{"formula": "clean, distorted cubic TaN(100) surface", "case": "N atom (bonded to 2 C and Zr, and to Ta of the surface; N-C 1.47 to 1.48 Å, N-Zr 2.18 Å, N-surface Ta 2.34 Å) of intact adsorbed Zr(NEtMe)4, coverage 0.65 per nm²", "xc": "r2SCAN ΔSCF on r2SCAN+rVV10 geometries", "remark": "its lab check passed, but had no case like this; the thin slab distorts; the surface is metastable, as it has a lower form; the slab is probably too thin, so it may be 0.4 eV off", "initial-state part of BE(N 1s) − BE(substrate N 1s) [eV]": 0.05}
{"formula": "β-Si3N4(0001) (6.0 NH2/nm², 6.0 NH/nm²)", "case": "surface N atom (bonded to H and Si, and to Sb of the adsorbate; accepting an H bond from N, donating an H bond to N; level with the adsorbate-free surface's top heavy atom) beside the adsorbed product of the step N-H* + Sb(OEt)3 → N-Sb(OEt)2* + EtOH, coverage 0.67 per nm²", "xc": "r2SCAN ΔSCF on r2SCAN+rVV10 geometries", "remark": "its lab check passed, but had no case like this; the product may have lower forms", "initial-state part of BE(N 1s) − BE(substrate N 1s) [eV]": 0.76}
{"formula": "SiO2 on the polar faces of Al0.25Ga0.75N", "case": "N atom (bonded to 1 Si at 1.78 Å, 1 Al at 1.99 Å and 2 Ga at 2.01 to 2.02 Å; bonded to the added Si; 1.3 Å into the Al0.25Ga0.75N from the interface at the metal face (0001) of Al0.25Ga0.75N) at a Ga dangling bond (backed by three N) with Si in place of the Ga (charge +1; spin moment 1 μB; 0.8 Å into the Al0.25Ga0.75N from the interface at the metal face (0001) of Al0.25Ga0.75N) in a stack", "xc": "PBEsol ΔSCF on HSE06 geometries", "remark": "atoms' shifts narrowly missed their lab check; one small model of the interface", "N 1s initial-state shift referenced to the same atom without the defect [eV]": 1.10, "core-hole screening contribution to the N 1s shift with respect to the same atom in the absence of the defect [eV]": -0.03}
{"formula": "hydroxylated hexagonal La2O3(0001) (10.0 OH/nm²)", "case": "N atom (in C12H29N3Ta; bonded to C and Ta; accepting an H bond from O) of the adsorbed product of the step O-H* + Ta(NtBu)(NEt2)3 → O-Ta(NtBu)(NEt2)2* + HNEt2, coverage 0.83 per nm²", "xc": "r2SCAN ΔSCF on r2SCAN+rVV10 geometries", "remark": "not checked against measurements; one of several forms of this termination; the surface is metastable, as it has a lower form; the product may have lower forms", "initial-state part of the N 1s shift (relative to N bonded to C and Ta in gaseous Ta(NtBu)(NEt2)3) [eV]": -0.98}
{"formula": "clean (111)-oriented Cu2O surface", "case": "N atom (in C5H8N2; bonded to 3 C; one of 2 alike) of reacted 1,3-dimethylimidazol-2-ylidene (turned into C5H8N2O (with O from the slab, with no bond to the surface)), coverage 0.81 per nm²", "xc": "r2SCAN ΔSCF on r2SCAN+rVV10 geometries", "remark": "not checked against measurements; another termination may be more stable; the surface is metastable, as it has a lower form; includes a rearrangement of the slab; other products may be lower", "initial-state part of the N 1s shift (relative to N bonded to 3 C in gaseous IMe) [eV]": 1.94}